Simulation summary

Crystal  Space group  Functional  Result
orthorhombic NpI₃Cl  Cmcm  r2SCAN+rVV10  n-type DOS effective mass 16 m_e; electron effective density of states (Nc) at 300 K 1.6e+21 cm⁻³; energy separation to the next conduction band of the same spin 0.00 eV; hole effective mass 2.8 m_e; density of states effective mass of holes 4.4 m_e; valence band effective density of states N_v at 300 K 2.3e+20 cm⁻³
C8H11N4NaO8  P-1  r2SCAN+rVV10  n-type DOS effective mass 9.9 m_e; electron effective density of states (Nc) at 300 K 7.8e+20 cm⁻³; E_CB2 − E_CB1 0.11 eV; hole effective mass 21 m_e; density of states effective mass of holes 12 m_e; valence band effective density of states N_v at 300 K 1e+21 cm⁻³
C12H11N2O8V  P21/m  r2SCAN+rVV10  n-type DOS effective mass 3.4 m_e; electron effective density of states (Nc) at 300 K 1.6e+20 cm⁻³; E_CB2 − E_CB1 0.21 eV; hole effective mass 3.4 m_e; density of states effective mass of holes 3.5 m_e; valence band effective density of states N_v at 300 K 1.6e+20 cm⁻³
C20H22N2NiO10S2  P-1  r2SCAN+rVV10  n-type DOS effective mass 5.3 m_e; electron effective density of states (Nc) at 300 K 3.1e+20 cm⁻³; energy separation to the next conduction band of the same spin 0.56 eV; energy of the opposite-spin conduction band minimum above the CBM 0.03 eV; hole effective mass 29 m_e; density of states effective mass of holes 10 m_e
triclinic C₁₀H₉N₃O₄  P-1  r2SCAN+rVV10  n-type DOS effective mass 6.7 m_e; electron effective density of states (Nc) at 300 K 4.3e+20 cm⁻³; E_CB2 − E_CB1 0.02 eV; hole effective mass 9.6 m_e; density of states effective mass of holes 12 m_e; valence band effective density of states N_v at 300 K 1e+21 cm⁻³
monoclinic sodium thallium bromide NaTl₅Br₆  C2/m  r2SCAN+rVV10  n-type DOS effective mass 0.79 m_e; electron effective density of states (Nc) at 300 K 1.7e+19 cm⁻³; E_CB2 − E_CB1 0.92 eV; hole effective mass 0.91 m_e; density of states effective mass of holes 1.3 m_e; valence band effective density of states N_v at 300 K 3.8e+19 cm⁻³
monoclinic BaSr₂Y₂Cu₂PtO₁₀  Cm  r²SCAN  n-type DOS effective mass 10 m_e; electron effective density of states (Nc) at 300 K 8e+20 cm⁻³; energy separation to the next conduction band of the same spin 0.92 eV; energy of the opposite-spin conduction band minimum above the CBM 0.08 eV; hole effective mass 5.9 m_e; density of states effective mass of holes 4.4 m_e
monoclinic thallium neodymium dysprosium sulfide Tl₃Nd₂DyS₆  C2/m  r2SCAN+rVV10  n-type DOS effective mass 3.6 m_e; electron effective density of states (Nc) at 300 K 1.7e+20 cm⁻³; E_CB2 − E_CB1 0.15 eV; hole effective mass 0.36 m_e; density of states effective mass of holes 0.38 m_e; valence band effective density of states N_v at 300 K 5.9e+18 cm⁻³
triclinic rubidium aluminum bromide RbAlBr₆  P1  r2SCAN+rVV10  n-type DOS effective mass 8.7 m_e; electron effective density of states (Nc) at 300 K 6.5e+20 cm⁻³; E_CB2 − E_CB1 2.53 eV; hole effective mass 4.7 m_e; density of states effective mass of holes 6.1 m_e; valence band effective density of states N_v at 300 K 3.7e+20 cm⁻³
monoclinic Ba₂SnOF₆  Cc  r²SCAN  n-type DOS effective mass 0.70 m_e; electron effective density of states (Nc) at 300 K 1.5e+19 cm⁻³; E_CB2 − E_CB1 2.62 eV; hole effective mass 7.4 m_e; density of states effective mass of holes 6.5 m_e; valence band effective density of states N_v at 300 K 4.2e+20 cm⁻³
rhombohedral scandium plutonium oxide ScPuO₄  R-3m  r²SCAN  n-type DOS effective mass 5.5 m_e; electron effective density of states (Nc) at 300 K 3.3e+20 cm⁻³; energy separation to the next conduction band of the same spin 0.08 eV; energy of the opposite-spin conduction band minimum above the CBM 0.88 eV; hole effective mass 2.3 m_e; density of states effective mass of holes 2.5 m_e
tetragonal sodium magnesium antimonide NaMgSb  P4/nmm  r2SCAN+rVV10  n-type DOS effective mass 1.1 m_e; electron effective density of states (Nc) at 300 K 2.9e+19 cm⁻³; E_CB2 − E_CB1 0.00 eV; hole effective mass 0.47 m_e; density of states effective mass of holes 2.6 m_e; valence band effective density of states N_v at 300 K 1.1e+20 cm⁻³
Rh3TlSnS2  R-3m  r²SCAN  n-type DOS effective mass 3.7 m_e; electron effective density of states (Nc) at 300 K 1.8e+20 cm⁻³; E_CB2 − E_CB1 0.44 eV; hole effective mass 0.27 m_e; density of states effective mass of holes 0.41 m_e; valence band effective density of states N_v at 300 K 6.5e+18 cm⁻³
orthorhombic barium lanthanum nickel sulfide BaLaNiS₃  Cmcm  r2SCAN+rVV10  n-type DOS effective mass 2.8 m_e; electron effective density of states (Nc) at 300 K 1.2e+20 cm⁻³; energy separation to the next conduction band of the same spin 0.04 eV; hole effective mass 2.4 m_e; density of states effective mass of holes 2.5 m_e; valence band effective density of states N_v at 300 K 1e+20 cm⁻³
monoclinic cesium thallium bromide CsTl₅Br₆  C2/m  r2SCAN+rVV10  n-type DOS effective mass 0.55 m_e; electron effective density of states (Nc) at 300 K 1e+19 cm⁻³; E_CB2 − E_CB1 0.53 eV; hole effective mass 0.90 m_e; density of states effective mass of holes 1.3 m_e; valence band effective density of states N_v at 300 K 3.9e+19 cm⁻³
trigonal Cr₃SeI₄Cl₃  P3m1  r2SCAN+U+rVV10  n-type DOS effective mass 3.5 m_e; electron effective density of states (Nc) at 300 K 1.6e+20 cm⁻³; energy separation to the next conduction band of the same spin 0.01 eV; energy of the opposite-spin conduction band minimum above the CBM 1.32 eV; hole effective mass 1.4 m_e; density of states effective mass of holes 1.8 m_e
KCrP2Se5S2  C2  r2SCAN+rVV10  n-type DOS effective mass 2.6 m_e; electron effective density of states (Nc) at 300 K 1e+20 cm⁻³; energy separation to the next conduction band of the same spin 0.03 eV; hole effective mass 2.0 m_e; density of states effective mass of holes 5.3 m_e; valence band effective density of states N_v at 300 K 3.1e+20 cm⁻³
monoclinic FrAsCl₆  C2/c  r2SCAN+rVV10  n-type DOS effective mass 1.6 m_e; electron effective density of states (Nc) at 300 K 5.1e+19 cm⁻³; E_CB2 − E_CB1 0.00 eV; hole effective mass 3.5 m_e; density of states effective mass of holes 3.7 m_e; valence band effective density of states N_v at 300 K 1.8e+20 cm⁻³
FrRb2Au3Sb2  R-3m  r2SCAN+rVV10  n-type DOS effective mass 0.31 m_e; electron effective density of states (Nc) at 300 K 4.4e+18 cm⁻³; E_CB2 − E_CB1 0.56 eV; hole effective mass 0.50 m_e; density of states effective mass of holes 2.1 m_e; valence band effective density of states N_v at 300 K 7.9e+19 cm⁻³
AgPbAsS3  P21/c  r²SCAN  n-type DOS effective mass 1.0 m_e; electron effective density of states (Nc) at 300 K 2.7e+19 cm⁻³; E_CB2 − E_CB1 0.18 eV; hole effective mass 1.6 m_e; density of states effective mass of holes 3.2 m_e; valence band effective density of states N_v at 300 K 1.4e+20 cm⁻³
rhombohedral Ba₄N₂HCl  R-3m  r2SCAN+rVV10  n-type DOS effective mass 1.6 m_e; electron effective density of states (Nc) at 300 K 5.3e+19 cm⁻³; E_CB2 − E_CB1 0.24 eV; hole effective mass 2.3 m_e; density of states effective mass of holes 5.8 m_e; valence band effective density of states N_v at 300 K 3.5e+20 cm⁻³
CaZrO3  Cmcm  r²SCAN  n-type DOS effective mass 0.83 m_e; electron effective density of states (Nc) at 300 K 1.9e+19 cm⁻³; E_CB2 − E_CB1 0.23 eV; hole effective mass 1.9 m_e; density of states effective mass of holes 4.1 m_e; valence band effective density of states N_v at 300 K 2.1e+20 cm⁻³
triclinic sodium palladium fluoride Na₆PdF₁₂  P-1  r²SCAN  n-type DOS effective mass 17 m_e; electron effective density of states (Nc) at 300 K 1.7e+21 cm⁻³; energy separation to the next conduction band of the same spin 0.29 eV; density of states effective mass of holes 23 m_e; valence band effective density of states N_v at 300 K 2.7e+21 cm⁻³; energy separation to the next valence band of the same spin 0.05 eV
rhombohedral Bi₆SeO₁₂  R-3  r²SCAN  n-type DOS effective mass 2.4 m_e; electron effective density of states (Nc) at 300 K 9.5e+19 cm⁻³; E_CB2 − E_CB1 1.24 eV; hole effective mass 1.5 m_e; density of states effective mass of holes 4.3 m_e; valence band effective density of states N_v at 300 K 2.2e+20 cm⁻³